Compound, Symmetry, System, Theory, Remark, Electron affinity [eV], measured
Pb3SSeTe, #156, "(11-20) surface plane, slab thickness = 8.6 Å", LDA, -, 3.97, -
anatase-type ZrO2, I41/amd, "(110) surface, 4.3 Å film", PW91, -, 2.64, ZrO2 (phase not stated): electron affinity = 2.5 eV
In3AlGa2Se4Te2, -, isolated sheet, PBEsol, doubtful, 3.88, -
YLuSe2F2, R-3m, "(11-20) surface, 8.1 Å film", PBEsol, -, 3.10, -
chalcopyrite AGSe, -, "(110) surface plane, slab thickness = 8.4 Å", PBEsol, -, 4.27, -
Zn2Te3O8, #15, "(001) surface plane, slab thickness = 17.3 Å", SCAN, -, 2.48, -
indium monotelluride, -, isolated sheet, PBE+D3(BJ), -, 3.77, -
LiMgH3 (lithium magnesium hydride), #161, "(11-20) surface plane, slab thickness = 7.4 Å", HSE06, -, 2.10, -
BiSc2SbTe6, -, sheet, HSE06, doubtful, 4.11, -
GeBi2Te4, -, "neutral Te monovacancy (V_Te) (next to 3 Bi and 3 Ge) in a sheet, supercell of 28 atoms at an in-plane biaxial strain of +3%", PBE, doubtful, 4.46, -
SnGeO4, #14, "(001) surface plane, slab thickness = 9.8 Å", HSE06@PBE, -, 6.53, -
3R-copper indium oxide, -, "(11-20) surface plane, slab thickness = 8.4 Å", vdW-DF-cx, -, 4.41, -
cadmium silicon phosphide, -, "thin (11-20)-oriented layer, ca. 8 Å thick, in the ordered crystal's own setting", PBE, -, 4.62, -
potassium chloride, -, "thin (110)-oriented layer, ca. 8 Å thick, outermost potassium exchanged for sodium", PBEsol, -, 2.63, -
GeBiSbTe4, R3m, "sheet, 1 layer", HSE06, doubtful, 4.22, -
cesium fluorosilicate, #225, "(110) surface plane, slab thickness = 9.4 Å", MS2, -, 1.04, -
MoSeTe, R3m, "sheet, 1 layer", rSCAN, doubtful, 4.27, -
HfZrPtS6 (hafnium zirconium platinum sulfide), -, isolated sheet, optB88-vdW, -, 5.20, -
zinc-blende gallium(III) arsenide, -, "(110) surface plane, slab thickness = 6.0 Å", PBE+SOC, -, 4.64, "electron affinity = 4.07 eV (single crystal, (110) face, photoelectric threshold minus gap)"
SiGeO4, #113, "(100) surface plane, slab thickness = 6.5 Å", PBE+D3(BJ), -, 5.54, -
RbO, Immm, "(100) surface, 4.2 Å film", HSE06@PBE, -, 0.83, -
Ga2BAs3, #156, "(11-20) surface plane, slab thickness = 5.8 Å", PBE, -, 4.86, -
wurtzite gallium antimonide, -, "(11-20) surface plane, slab thickness = 4.3 Å", PBEsol, -, 3.86, GaSb (F-43m): electron affinity = 4.06 eV (approximate value)
CdSiCTe, R3m, "(11-20) surface, 7.8 Å film", r2SCAN, -, 4.32, -